Simulation summary

When NbHf5C5 (space group No. 12) is calculated with DFT-r2SCAN, the crystal elongation from the Wulff construction is 1.07, the flatness of the equilibrium crystal shape is 1.06, the Wulff area ratio A_{hkl}/A_total for the dominant form is 35 %, the weighted surface energy of the Wulff shape is 1.838 J m⁻², the formation energy ΔEf for a 5 nm crystallite is -0.693 eV atom⁻¹ and the sphericity of the equilibrium crystal shape is 0.80.
When AlCu9Sr2 (space group No. 65) is calculated with DFT-r2SCAN, the bulk elastic modulus is 90 GPa.
We ran DFT-r2SCAN on CuTi2Si2 (space group No. 12) and found that its shear modulus μ is 87 GPa and its Young's modulus of elasticity is 220 GPa.
When Ga2YGdO6 (space group No. 26) is calculated with DFT-r2SCAN, the ΔEf is -2.97 eV atom⁻¹.
When a neutral vacant N site (Va(N)) in WMg3N4 (space group No. 31) (N-rich) is calculated with DFT-r2SCAN, the defect formation energy is 4.25 eV.
We ran DFT-HSE06 on ZrAsTe (space group Immm) and found that its density is 6.90 g/cc and its energy relative to competing phases is -11 meV/atom.
When Ag2TeS3 (space group No. 9) is calculated with DFT-HSE06, the computed direct band gap is 1.95 eV and the computed energy gap including spin-orbit interaction is 1.92 eV.
When TaTi4ZrN8 (space group No. 38) is calculated with DFT-r2SCAN, the ΔEf is -1.65 eV atom⁻¹.
We ran DFT-r2SCAN on GaBe2Ti2 (space group No. 127) and found that its density is 4.73 g/cc, its energy relative to competing phases is 13 meV/atom, its cohesive energy per atom is 4.32 eV atom⁻¹ and its DOS(EF) is 0.41 per eV per atom.
We ran DFT-r2SCAN on Ga2Ni2La3(111) (space group No. 57) (spin polarisation off) and found that its surface energy per unit area is 1.00 J m⁻².
We ran DFT-r2SCAN on Ba5Ge2N6 (space group No. 19) and found that its bulk elastic modulus is 63 GPa.
When CrGe15Te8Se8 (space group P1) is calculated with DFT-r2SCAN, the bulk elastic modulus is 28 GPa.
When CrRu2Ge (space group No. 225) is calculated with the RPA on formation and cohesion (on r2SCAN's orbitals), the RPA formation energy is -0.27 eV atom⁻¹ and the RPA cohesive energy is 5.43 eV atom⁻¹.
When Ti4SiC2 (space group No. 63) is calculated with r2SCAN+rVV10, the atomic volume is 12.6 Å³ per atom.
We ran DFT-r2SCAN on NaSr3NbO6 (space group R-3c) and found that its atomic volume is 14.5 Å³ per atom.
We ran DFT-r2SCAN on Au5Pd6As (space group No. 71) and found that its density is 14.55 g/cc, its energy relative to competing phases is 3 meV/atom, its cohesive energy per atom is 3.91 eV atom⁻¹ and its DOS(EF) is 0.28 per eV per atom.
When hexagonal InHoO3 is calculated with the study of doping limits (r2SCAN, against HSE06's band edges), the n-type Fermi-level limit below EC is -0.901 eV and the E_pin(p-type) − E_VBM is 0.96 eV.
We ran DFT-r2SCAN on Ir3Th(210) (space group No. 221) and found that its surface energy per unit area is 1.77 J m⁻².
We ran DFT-r2SCAN on the (101) surface of HoCoC (space group P42/mmc) (slab: large) and found that its r²SCAN adsorption energy of H2O is -1.07 eV, its r²SCAN adsorption energy of NH3 is -0.81 eV and its ΔEad(H2O) − ΔEad(NH3) from DFT with r²SCAN is -0.267 eV.
When CuBa2O2I (space group No. 11) is calculated with DFT-r2SCAN, the bulk elastic modulus is 31 GPa.
When V2Nb5 (space group No. 139) is calculated with DFT-PBEsol, the bulk elastic modulus is 183 GPa.
We ran DFT-r2SCAN on CoV16Si7O56 (space group R-3) and found that its magnetic moment is 0.01 μ_B/atom.
When NiVTe2 (space group P-3m1) (no spin) is calculated with DFT-r2SCAN, the density is 7.90 g/cc, the cohesive energy per atom is 3.57 eV atom⁻¹ and the DOS(EF) is 1.437 per eV per atom.
We ran DFT (LDA) on B2 OsSi(100) and found that its surface energy per unit area is 2.35 J m⁻².